Task: estimate the PET-OMat-S (machine-learned potential) result for BeAgAuSiS₄ in I4̄ (remark: doubtful: the cell and its end members may not have kept one structure).
Answer: energy of mixing from BeAg2SiS4 and BeAu2SiS4 in the I-4 structure -3.105 meV/atom